r²SCAN+rVV10//rev-vdW-DF2 predicts that NiCl₂(ads) → NiCl(ads) + Cl(ads) on the Ni(111) surface (remark: the same calculation in rev-vdW-DF2 missed its lab check) has a reaction barrier measured from the adsorbed reactant of 0.27 eV and an Ea,app (from the gas-phase reactant) of -2.96 eV.
PBEsol on HSE06 geometries gives the Ag_C defect in cubic C in Fd3̄m (charge 0, spin 3/2, about Td symmetry, nucleus: C with 4 C at 1.52 to 1.54 Å, 5.06 Å from the atom with the most spin, mean of 12 alike) an isotropic ¹³C hyperfine coupling constant of 2.11 MHz, an anisotropic ¹³C HFC A_aniso (A∥ = A_iso + 2A_aniso) of 0.48 MHz and an atomic spin population (Voronoi partitioning) of 0.009 electrons.
HSE06 ΔSCF on r²SCAN+rVV10 geometries predicts that an O atom (in C5H2F5O2; bonded to C, and to Al of the surface; accepting an H bond from O) of reacted hexafluoroacetylacetone (enol) (split into C5H2F5O2 (on Al and N) and F (on Al)) on bare, unpassivated (101̄0) AlN (surface coverage 1.08 nm⁻²) (remark: its lab check passed, but had no case like this; other products may be lower) has an O 1s core ionization energy (relative to the vacuum level of the surface with no adsorbate, calibrated using one experimental peak) of 536.80 eV.
DFT (r2SCAN) gives an O atom (of a hydroxyl; neighbours In at 2.09 Å (which has 6 O), In at 2.23 Å (5 O); H at 0.980 Å; 0.98 Å from the defect) at interstitial H (charge -1; as a hydroxyl; nearest metals Ga at 2.4 Å, In at 2.5 Å, In at 2.6 Å, Ga at 2.6 Å and Ga at 2.8 Å) in a-InGaO (In:Ga = 1:1) (remark: not checked against measurements; a learned potential made the glass; it may ionize in a larger cell; metals trap two of the electrons, and in HSE06 such forms are almost never as stable as charge +1; includes a lasting rearrangement of the glass; without the cell's charged background, about 0.2 eV higher per unit of positive charge; with the core hole its sign may differ) an initial-state O 1s core-level binding energy shift relative to the O average in the defect-free film of -0.39 eV and an O 1s binding energy shift without final-state effects, relative to the same atom in the absence of the defect of 0.05 eV.
r²SCAN molecular dynamics gives one impact of a neutral 25 eV Ar atom on bare amorphous InGaZnO4 (incident along the normal, aimed at a point 0.1 Å from the middle of the widest gap between the top atoms, on a line that passes 1.13 Å from O 1.8 Å below the top and 1.83 Å from Zn 2.4 Å below the top, slab at 0 K, depths below the host's highest atom, negative above it) (remark: the total energy wasn't well conserved; one trajectory, not a mean; a learned potential made the glass) a potential energy change ΔV at 1.2 fs along the trajectory of -0.02 eV, a potential energy change ΔV at 7.1 fs along the trajectory of 0.13 eV, a potential energy change ΔV at 13.1 fs along the trajectory of 1.31 eV, a potential energy change ΔV at 19.4 fs along the trajectory of 4.80 eV, a potential energy change ΔV at 26.6 fs along the trajectory of 5.10 eV and a potential energy change ΔV at 34.2 fs along the trajectory of 5.81 eV.
r²SCAN+rVV10 predicts that the band of the Ru-O stretch of O bonded to Ru (one mode per cell) at the reacting site after the step RuO4 → RuO3* + O* on bare Pt(111) (1.1 nm² cell) (remark: such values missed their lab check in r2SCAN+rVV10; the product may have lower forms) has an ω_harm of 961 cm^-1.
DFT (PBEsol) predicts that diffusion of O along a Σ9 (114)[11̄0] symmetrical tilt grain boundary in body-centred cubic W (remark: the same calculation in r2SCAN missed its lab check) has an energy penalty for substitutional occupancy by O relative to its most stable state there of 1.16 eV and an energy penalty for interstitial occupancy by O relative to its most stable state there of 0.00 eV.
DFT (r2SCAN) gives an O atom (bonded to 1 Ga and 2 Zn; 3.23 Å from the defect) at an O vacancy holding one H (charge -1; as H on metal; the missing O was bonded to 1 Ga and 2 Zn; nearest metals Zn at 1.4 Å, Ga at 1.8 Å, Zn at 2.0 Å, Zn at 3.4 Å and In at 3.6 Å) in a-In–Ga–Zn–O with cation ratio In:Ga:Zn = 1:1:4 (remark: such values missed their lab check; a learned potential made the glass; it may ionize in a larger cell; metals trap two of the electrons, and in HSE06 such forms are almost never as stable as charge +1) a C_Q(¹⁷O) of 5.51 MHz and an EFG asymmetry parameter η of 0.58.
optB88-vdW//rev-vdW-DF2 predicts that AlH(hexafluoroacetylacetonate) adsorbed on Cu(111) (hfac: hexafluoroacetylacetonate) (remark: the same calculation in rev-vdW-DF2 missed its lab check) has a formation energy (reference states: Al(s), H₂O(g), CH₄(g), HF(g), H₂(g)) of 6.82 eV.
r²SCAN+rVV10 gives the etch step *Ga + *NH + HF(g) + H2O(g) → *Ga-F + *NH-H + H2O(g) (HF splitting its H-F bond over Ga and NH, with H2O as the proton's relay) on GaN(101̄0) surface passivated with one fluorine atom on every top-layer gallium and one hydrogen atom on every top-layer nitrogen (lateral cell size: 0.99 nm²) (remark: the saddle covers only a later part of the step) an out-of-plane dipole change per cell at the transition state (relative to the surface before reaction, positive outwards) of 0.27 e Å.
HISS predicts that the Ni_Zr defect in m-O₂Zr (spin-polarized, total moment 2 μB at charge state 0 and 1 μB at charge state -1) (remark: the same atoms are lower as another defect; a lower electronic state was found; such values missed their lab check) has a luminescence band width at 0 K for capture of an electron by the defect with charge 0 of 0.58 eV.
RPBE//rev-vdW-DF2 gives (CH₃)₃CNH₂* → CH₃C(CH₂)(CH₃)NH₂* + H* on Ru(0001) precovered with 2.9 tmm nm⁻² (1.02 nm² cell, tmm: trimethylenemethane) (remark: the reactant is unbound in this method, so this means little) a reaction barrier measured from the adsorbed reactant of 2.79 eV.